| compound | method | splitting of the conduction edge between the spins by G0W0 from r2SCAN with spin-orbit coupling [eV] | band gap by G0W0 from r2SCAN with spin-orbit coupling [eV] | margin from the conduction edge up to the lowest empty d level by G0W0 from r2SCAN with spin-orbit coupling [eV] |
|---|---|---|---|---|
| ilmenite-type MnGeO₃ | spin-polarised G0W0 from r2SCAN (with PBEsol+U's spin-orbit coupling added) | 0.00 | 3.72 | 2.32 |
| rhodochrosite (MnCO₃) | spin-polarised G0W0 from r2SCAN (with PBE+U's spin-orbit coupling added) | 0.00 | 6.34 | 0.00 |